Calculated properties

Within DD-r²SCAN, vanadium (V, which isn't a vacancy) on La's site in hexagonal La2O3 (P-3m1) (net spin 0 μB at charge +2 and 1 μB at charge +1) is found to have a configuration-coordinate difference ΔQ between the q = +2 and q = +1 equilibrium geometries of 2.94 amu^½ Å and a largest shift in atomic position between the relaxed +2 and +1 charge states of 0.19 Å.

The reaction O-GaMe2* + Me2NNH2 → O-GaMe(NHNMe2)* + CH4 (co-reactant's ligand exchange; following O-H* + GaMe3 → O-GaMe2* + CH4; the grafted Ga is bonded to one O and one OH of the surface) on α-cristobalite SiO$_{2}$(101) surface with 4.9 single silanol groups/nm² (1.63 nm² cell) was studied in HSE06-D3(BJ)//r²SCAN+rVV10 with a ωB97M-V cluster correction (remark: not checked against measurements), where its ΔE from infinitely separated reactants to infinitely separated products equals -0.57 eV, its reaction energy ΔE$_{r}$ before product desorption, referenced to the separated reactants equals -0.77 eV and its E$_{des}$ of the gas-phase product equals 0.21 eV.

[Ga(C$_{10}$H$_{12}$N$_{2}$O$_{8}$)(OH)]²⁻ in aqueous solution (octahedral, singlet, ligand bound by 2 amine N and 3 carboxyl O; ligand, in any protonation state: ethylenediaminetetraacetate) was studied in ωB97M-V/SMD//B3LYP-D4 with 12 explicit outer waters, where its net IAO charge on the outer-sphere waters equals -0.59 e.

a single adatom of Sn at a step of type A (square microfacet) on Cu(111) was studied in transition-state theory on PBEsol with r²SCAN+rVV10's prefactor (remark: the same calculation in r2SCAN+rVV10 missed its lab check on barriers), where its hopping rate per path for step descent at 25 °C equals 1600 s⁻¹, its hopping rate per path for step descent at 100 °C equals 98000 s⁻¹, its hopping rate per path for step descent at 250 °C equals 1e+07 s⁻¹ and its hopping rate per path for step descent at 400 °C equals 1.4e+08 s⁻¹.

polar Pca2₁ HfO$_{2}$ containing Gd on 12.5% of cation sites together with compensating O-site vacancies on 3.12% of O sites (clamped to the polar phase's (111) plane at -2% biaxial strain, in its own lowest orientation, one quasi-random Hf28Gd4O62 cell) was studied in DFT-LDA (remark: not checked against measurements), where its energy relative to the polar orthorhombic Pca2_1 film equals -0.3 meV per formula unit.

Within ωB97X-D3(BJ), the transition state of the gas-phase oxidative addition Rh(EtCp) + HI → RhH(EtCp)I (triplet path) is found to have a bond-breaking I···H distance of 1.63 Å, a Mayer bond order of the scissile iodine–hydrogen bond of 0.90, an interatomic distance R(Rh-I) of the incipient bond of 2.66 Å, a Mayer bond order of the incipient Rh···I bond of 0.52, an interatomic distance R(Rh-H) of the incipient bond of 2.56 Å and a Mayer bond order of the incipient Rh···H bond of 0.07.

Within harmonic transition-state theory on r²SCAN+rVV10//rev-vdW-DF2, the reaction SiH3CH3* → CH3* + SiH3* on Si-terminated IrSi(011) (axes b < a < c) precovered with 7.6 Si per nm² (1.57 nm² cell) (remark: the same calculation in rev-vdW-DF2 missed its lab check on clean surfaces' barriers; the surface itself rearranges) is found to have a log10 of the forward rate coefficient in s⁻¹ at 200 °C of -4.2, a log10 of the forward rate coefficient in s⁻¹ at 300 °C of -1.6, a log10 of the forward rate coefficient in s⁻¹ at 400 °C of 0.3, a base-10 logarithm of the per-site reverse rate constant in s⁻¹ at 300 °C and unit coverages of -10.7 and a base-10 logarithm of the reactive sticking coefficient at 300 °C of -13.2.

the reaction Zr(CH3)2Cp2* → Zr(cyclo[CCHCHCHCH])(CH3)2(Cp)* + H* on Si-terminated ZrSi2(021) (axes c < a < b) was studied in harmonic transition-state theory on rev-vdW-DF2 (remark: this method missed its lab check on barriers; a lower path, on which other bonds change too, may exist), where its log10 of the forward rate coefficient in s⁻¹ at 200 °C equals 1.1, its log10 of the forward rate coefficient in s⁻¹ at 300 °C equals 3.0, its log10 of the forward rate coefficient in s⁻¹ at 400 °C equals 4.2, its base-10 logarithm of the per-site reverse rate constant in s⁻¹ at 300 °C and unit coverages equals -3.2 and its base-10 logarithm of the reactive sticking coefficient at 300 °C equals -5.3.